{"formula": "Pd6CoAl2", "sg": "Fmmm", "case": "+2% biaxial strain in the (001) plane, other dimensions held", "xc": "PBEsol", "net spin moment [μB per atom]": 0.3}
{"formula": "CaSnCl6", "sg": "R-3", "xc": "PET-OMat-S (machine-learned potential)", "atomic volume [A^3/atom]": 28}
{"formula": "Zn3SbI3", "sg": "Pm", "xc": "PET-OMat-S (machine-learned potential)", "frequency of the lowest Γ-point optical mode (negative values denote imaginary frequencies) [cm⁻¹]": 30.96}
{"formula": "Zr3Rh2Ga4", "sg": "P-6", "case": "at 8 GPa", "xc": "r2SCAN+SOC", "density of states within about 0.2 eV of the Fermi energy [states/eV per atom]": 0.302}
{"formula": "ScMnGe", "sg": "#189", "xc": "optPBE-vdW", "calculated band gap [eV]": 0.0}
{"formula": "HfZrN2", "sg": "#187", "case": "relaxed from P3m1", "xc": "optB88-vdW", "remark": "doubtful: it includes the strain energy of another functional's geometry", "relative energy vs. the P-6m2 polymorph [meV atom⁻¹]": -0.01}
{"formula": "Mn3Au4In", "sg": "#139", "xc": "PBEsol", "remark": "not the ground state", "calculated density [g/cm³]": 13.40, "mean nearest-neighbour (NN) spacing [Å]": 2.746, "cell length a [Å]": 4.480, "c-axis length [Å]": 13.19, "mean distance between the gold site and the 12 closest atoms [Å]": 2.904}
{"formula": "NaBrF2", "sg": "#166", "case": "external pressure of 10 GPa", "xc": "HSE06", "calculated band gap [eV]": 2.5}